First-principles data

According to r2SCAN, polar orthorhombic (Pca21) HfO2 with Sc on 12.5% of the cation sites and Mo on 6.25% of the cation sites (σ = 0, Hf26Sc4Mo2O64 SQS (one configuration), homogeneous P reversal through P4_2/nmc) (remark: the same calculation in r2SCAN+rVV10 missed its lab check; the tetragonal structure is distorted; real films switch at far lower fields) has an intrinsic coercive field from the path's steepest slope (forward) of 13.8 MV/cm and an intrinsic coercive field from the path's steepest slope (backward) of 12.0 MV/cm.

According to r²SCAN+rVV10//rev-vdW-DF2, the reaction SiH2Cl2* → SiH2Cl* + Cl* on Si-terminated CoSi2(111) precovered with 0.7 iPr-dad per nm² (1.49 nm² cell, iPr-dad: 1,4-diisopropyl-1,4-diazabutadiene) (remark: the same calculation in rev-vdW-DF2 missed its lab check on clean surfaces' barriers; the clean surface was searched harder than the layer; the clean surface's cell may differ in width; it binds differently on the clean surface) has an energy of the transition state less that on the clean surface, both relative to the gas of -0.27 eV.